{"formula": "InGaAl2N4(100) surface", "sg": "I-4", "case": "11.5 Å thick film", "xc": "LDA", "CBM depth below vacuum [eV]": 4.53}
{"formula": "GeC", "sg": "P63/mmc", "case": "ultrathin sheet, 1-layer slab", "xc": "rev-vdW-DF2", "CBM depth below vacuum [eV]": 2.98}
{"formula": "norsethite BaMgC2O6(11-20) surface", "sg": "R-3m", "case": "10.1 Å thick film", "xc": "r²SCAN+D4", "CBM depth below vacuum [eV]": 2.43}
{"formula": "ZrPtS2Se2", "case": "ultrathin sheet", "xc": "r²SCAN", "remark": "doubtful", "CBM depth below vacuum [eV]": 5.28}
{"formula": "wurtzite CdS", "sg": "P63mc", "case": "(10-10) surface, 14.3 Å film", "xc": "PBE+D3(BJ)", "CBM depth below vacuum [eV]": 4.53, "measured": "CdS (P63mc): electron affinity = 4.5 eV (approximate value)"}
{"formula": "LiNbO3-type ZnSnO3(11-20) surface", "sg": "R3c", "case": "10.7 Å thick film", "xc": "PW91", "CBM depth below vacuum [eV]": 6.19}
{"formula": "brookite (TiO2)", "case": "(010)-oriented surface, 4.6 Å thick film", "xc": "PBEsol", "CBM depth below vacuum [eV]": 4.70, "measured": "TiO2 (phase not stated): electron affinity = 4.1 eV (from conduction band minimum versus vacuum)"}
{"formula": "CsI3(010) surface", "sg": "Pnma", "case": "6.8 Å thick film", "xc": "PBEsol", "CBM depth below vacuum [eV]": 3.81}
{"formula": "delta-GaSe", "sg": "P63mc", "case": "ultrathin sheet, 2-layer-thick film", "xc": "HSE06@PBE", "CBM depth below vacuum [eV]": 3.66, "measured": "GaSe (phase not stated): electron affinity = 3.35 eV"}
{"formula": "Ga8Se5S3", "case": "sheet", "xc": "MS2", "CBM depth below vacuum [eV]": 3.66}
{"formula": "tetragonal scheelite BiVO4(001) surface", "case": "8.8 Å thick film", "xc": "PBE", "CBM depth below vacuum [eV]": 5.31}
{"formula": "ZrSiO4", "case": "film with its surfaces parallel to the (001) planes, ~8 Å thick, outermost O replaced by S", "xc": "PBEsol", "CBM depth below vacuum [eV]": 4.75}
{"formula": "Cs2PtBr6", "case": "film with its surfaces parallel to the (110) planes, ~8 Å thick, indexed on the ordered crystal's axes", "xc": "PBE", "CBM depth below vacuum [eV]": 4.69}
{"formula": "alpha-quartz SiO2(0001) surface", "sg": "P3121", "case": "5.5 Å thick film", "xc": "PBE", "CBM depth below vacuum [eV]": 4.58, "measured": "SiO2 (amorphous): electron affinity = 0.9 eV (300 K, approximate)"}
{"formula": "rutile GeO2(100) surface", "sg": "P42/mnm", "case": "11.1 Å thick film", "xc": "PBE", "CBM depth below vacuum [eV]": 6.66}
{"formula": "γ-In2S3", "sg": "P-3m1", "case": "sheet, 2 layers", "xc": "vdW-DF-cx", "CBM depth below vacuum [eV]": 6.05}